Computed values

polar orthorhombic (Pca21) Hf0.5Zr0.5O2 with Ba on 6.25% of the cation sites and compensating vacancies on 3.12% of the O sites, (001) film at +2% biaxial strain, one quasi-random Hf15Zr15Ba2O62 cell, uniform polarization reversal with oxygen crossing the cation planes, through Pbcm by DFT (r2SCAN) (remark: the same calculation in r2SCAN+rVV10 missed its lab check; real films switch at far lower fields) -> Ec (intrinsic, max. path slope, forward) 16.9 MV/cm, intrinsic coercive field from max. dE/dP along the path, backward switching 17.1 MV/cm
Ba-substituted polar orthorhombic HfO₂ with Ba on 6.25% of cation sites and 3.12% of the O sites vacant to compensate it, Hf₃₀Ba₂O₆₂ SQS (one configuration), (001) film strained biaxially by 0%, collective polarization reversal, anions crossing the cation planes, Pbcm-mediated by DFT (LDA) (remark: the same calculation in r2SCAN+rVV10 missed its lab check; real films switch at far lower fields) -> Ec (intrinsic, max. path slope, forward) 18.6 MV/cm, intrinsic coercive field from max. dE/dP along the path, backward switching 18.5 MV/cm
Si,Ce-codoped polar orthorhombic ZrO₂ (Pca2₁) with 3.12% Si and 3.12% Ce on the cation sites, zero external stress, one special quasi-random Zr₃₀SiCeO₆₄ cell, domain-wall-free switching with interchange of the spacer and polar layers by DFT (PBEsol) (remark: the same calculation in r2SCAN+rVV10 missed its lab check; real films switch at far lower fields) -> Ec (intrinsic, max. path slope, forward) 7.4 MV/cm, intrinsic coercive field from max. dE/dP along the path, backward switching 6.1 MV/cm
polar orthorhombic (Pca21) HfO2 with Be on 3.12% of the cation sites and compensating vacancies on 1.56% of the O sites, (111) film at -2% biaxial strain, one quasi-random Hf31BeO63 cell, uniform polarization reversal with the polar and spacer layers swapping roles by DFT (LDA) (remark: the same calculation in r2SCAN+rVV10 missed its lab check; real films switch at far lower fields) -> Ec (intrinsic, max. path slope, forward) 13.7 MV/cm, intrinsic coercive field from max. dE/dP along the path, backward switching 15.4 MV/cm
polar orthorhombic (Pca21) Hf0.25Zr0.75O2 with Mg on 3.12% of the cation sites and compensating vacancies on 1.56% of the O sites, stress-free, one quasi-random Zr24Hf7MgO63 cell, uniform polarization reversal with the polar and spacer layers swapping roles by DFT (PBEsol) (remark: the same calculation in r2SCAN+rVV10 missed its lab check; real films switch at far lower fields) -> Ec (intrinsic, max. path slope, forward) 10.1 MV/cm, intrinsic coercive field from max. dE/dP along the path, backward switching 8.3 MV/cm
Cr-substituted polar orthorhombic HfO₂ with Cr on 12.5% of cation sites and 3.12% of the O sites vacant to compensate it, zero stress, single Hf₂₈Cr₄O₆₂ SQS, homogeneous polarization switching via Pbcm, O ions crossing the cation planes by DFT (r2SCAN) (remark: the same calculation in r2SCAN+rVV10 missed its lab check; includes an atom's hop to another site; real films switch at far lower fields) -> Ec (intrinsic, max. path slope, forward) 23.0 MV/cm, intrinsic coercive field from max. dE/dP along the path, backward switching 24.1 MV/cm
La-substituted polar orthorhombic HfO₂ with La on 6.25% of cation sites and 1.56% of the O sites vacant to compensate it, Hf₃₀La₂O₆₃ SQS (one configuration), (001) film strained biaxially by -2%, collective polarization reversal, anions crossing the cation planes, Pbcm-mediated by DFT (r2SCAN) (remark: the same calculation in r2SCAN+rVV10 missed its lab check; real films switch at far lower fields) -> Ec (intrinsic, max. path slope, forward) 19.2 MV/cm, intrinsic coercive field from max. dE/dP along the path, backward switching 17.2 MV/cm
In-substituted polar orthorhombic HfO₂ with In on 6.25% of cation sites and 1.56% of the O sites vacant to compensate it, biaxially strained (-2%) (001) film, single Hf₃₀In₂O₆₃ SQS, coherent polarization reversal through the tetragonal structure by DFT (r2SCAN) (remark: the same calculation in r2SCAN+rVV10 missed its lab check; real films switch at far lower fields) -> Ec (intrinsic, max. path slope, forward) 15.6 MV/cm, intrinsic coercive field from max. dE/dP along the path, backward switching 17.4 MV/cm
Sr,Nb-codoped polar orthorhombic Hf₀.₅Zr₀.₅O₂ (Pca2₁) with 6.25% Sr and 12.5% Nb on the cation sites, zero external stress, one special quasi-random Hf₁₃Zr₁₃Nb₄Sr₂O₆₄ cell, domain-wall-free switching with interchange of the spacer and polar layers by DFT (r2SCAN) (remark: the same calculation in r2SCAN+rVV10 missed its lab check; another path to the same state is lower; real films switch at far lower fields) -> Ec (intrinsic, max. path slope, forward) 7.3 MV/cm, intrinsic coercive field from max. dE/dP along the path, backward switching 6.6 MV/cm
Ca,Nb-codoped polar orthorhombic ZrO₂ (Pca2₁) with 6.25% Ca and 12.5% Nb on the cation sites, zero external stress, one special quasi-random Zr₂₆Nb₄Ca₂O₆₄ cell, domain-wall-free switching with interchange of the spacer and polar layers by r2SCAN+rVV10 (remark: this method missed its lab check; real films switch at far lower fields) -> Ec (intrinsic, max. path slope, forward) 7.6 MV/cm, intrinsic coercive field from max. dE/dP along the path, backward switching 8.2 MV/cm
In-doped wurtzite GaN with In on 8.33% of cation sites, (0001) film, +2% biaxial strain, Ga₄₄In₄N₄₈ SQS cell, homogeneous polarization switching via the h-BN-like structure by r2SCAN+rVV10 (remark: this method missed its lab check; real films switch at far lower fields) -> Ec (intrinsic, max. path slope, forward) 37.5 MV/cm, intrinsic coercive field from max. dE/dP along the path, backward switching 37.5 MV/cm
wurtzite GaN with Mg on 16.7% of the cation sites and Ti on 16.7% of the cation sites, (0001) film at +2% biaxial strain, one quasi-random Ga32Mg8Ti8N48 cell, uniform polarization reversal through the layered hexagonal structure by r2SCAN+rVV10 (remark: this method missed its lab check; real films switch at far lower fields) -> Ec (intrinsic, max. path slope, forward) 21.3 MV/cm, intrinsic coercive field from max. dE/dP along the path, backward switching 21.4 MV/cm
Ca-doped wurtzite ZnO with Ca on 25% of cation sites, (0001) film, 0% biaxial strain, Zn₃₆Ca₁₂O₄₈ SQS cell, homogeneous polarization switching via the h-BN-like structure by DFT (PBEsol) (remark: the same calculation in r2SCAN+rVV10 missed its lab check; real films switch at far lower fields) -> Ec (intrinsic, max. path slope, forward) 19.8 MV/cm, intrinsic coercive field from max. dE/dP along the path, backward switching 19.3 MV/cm
Gd-substituted polar orthorhombic HfO₂ with Gd on 12.5% of cation sites and 3.12% of the O sites vacant to compensate it, biaxially strained (0%) (111) film, single Hf₂₈Gd₄O₆₂ SQS, coherent polarization reversal through the tetragonal structure by DFT (r2SCAN) (remark: the same calculation in r2SCAN+rVV10 missed its lab check; the tetragonal structure is distorted; real films switch at far lower fields) -> Ec (intrinsic, max. path slope, forward) 15.7 MV/cm, intrinsic coercive field from max. dE/dP along the path, backward switching 7.7 MV/cm
polar orthorhombic (Pca21) ZrO₂ with La on 6.25% of the cation sites and Cl on 3.12% of the anion sites, no applied stress, one quasirandom Zr₃₀La₂O₆₂Cl₂ supercell, single-domain homogeneous reversal by way of the T phase (P4_2/nmc) by DFT (LDA) (remark: the same calculation in r2SCAN+rVV10 missed its lab check; real films switch at far lower fields) -> Ec (intrinsic, max. path slope, forward) 12.1 MV/cm, intrinsic coercive field from max. dE/dP along the path, backward switching 10.3 MV/cm
polar orthorhombic (Pca21) Hf0.5Zr0.5O2 with N on 3.12% of the anion sites and compensating vacancies on 1.56% of the O sites, (111) film at +2% biaxial strain, one quasi-random Hf16Zr16O61N2 cell, uniform polarization reversal with the polar and spacer layers swapping roles by DFT (r2SCAN) (remark: the same calculation in r2SCAN+rVV10 missed its lab check; real films switch at far lower fields) -> Ec (intrinsic, max. path slope, forward) 8.1 MV/cm, intrinsic coercive field from max. dE/dP along the path, backward switching 4.8 MV/cm